According to r2SCAN, Cd4Hf3Sc [I4/mmm] has an E_f of -0.03 eV/atom.